Crystal & Symmetry & Case & Theory & Remark & Result \\
\hline
baddeleyite-type hafnium oxide & - & interstitial Cu atom neighboring a substitutional Al impurity at the Hf site, charge -1, spin 1/2, about C1 symmetry, nucleus: Cu with 2 O at 1.92 to 1.95 Å, 1 Al at 2.53 Å and 3 Hf at 2.60 to 2.84 Å, part of the defect and with the most spin & DD-PBE0 on HSE06 geometries & transition-metal guests' couplings missed their lab check; this charge is never the stable one & copper-63 isotropic hyperfine parameter 1794 MHz; ⁶³Cu anisotropic hyperfine constant b (A∥ = a + 2b) 51.1 MHz \\
α-quartz silica & P3$_2$21 & interstitial Cu atom neighboring a substitutional C impurity at the O site, charge +2, spin 1/2, about C1 symmetry, nucleus: Cu with 2 O at 1.86 to 1.89 Å and 1 C at 2.11 Å, part of the defect, 2.11 Å from the atom with the most spin & HSE06 hybrid DFT & transition-metal guests' couplings missed their lab check; may be spin-contaminated; much of the isotropic part may be the PAW potential's error; the orbital term is left out, and may be large & copper-63 isotropic hyperfine parameter 392 MHz \\